{"formula": "AlSnTaO6", "sg": "P42nm", "xc": "DFT-r2SCAN", "cell volume per atom [A^3/atom]": 10.8}
{"formula": "LiCe2Os3", "sg": "C2/m", "xc": "DFT-r2SCAN", "D_calc [g/cm³]": 13.11, "energy relative to the most stable decomposition products [meV atom⁻¹]": 79, "cohesive energy [eV per atom]": 5.77, "total DOS at the Fermi energy [per eV per atom]": 1.28}
{"formula": "HfTiSiSe2", "sg": "P4/nmm", "xc": "DFT-r2SCAN", "enthalpy of formation [eV per atom]": -1.15}
{"formula": "KSr4SiS4", "sg": "Pban", "xc": "DFT-HSE06", "calculated Eg^dir [eV]": 1.70, "bandgap calculated with spin–orbit coupling (SOC) [eV]": 1.16}
{"formula": "Be2AlCN(0001) slab", "sg": "P63cm", "xc": "DFT-r2SCAN", "remark": "may be polar", "surface energy σ [J m⁻²]": 1.14}
{"formula": "Zn4Be16Se19", "sg": "I-4", "xc": "r2SCAN+rVV10", "net magnetic moment μ [μ_B/atom]": 0.00}
{"formula": "InZr3Te6", "sg": "P-31m", "xc": "r2SCAN+rVV10", "cell volume per atom [A^3/atom]": 34.0}
{"formula": "InAl3BN5", "sg": "P21", "xc": "DFT-HSE06", "calculated Eg^dir [eV]": 4.46, "bandgap calculated with spin–orbit coupling (SOC) [eV]": 4.46, "D_calc [g/cm³]": 4.54, "energy relative to the most stable decomposition products [meV atom⁻¹]": 187}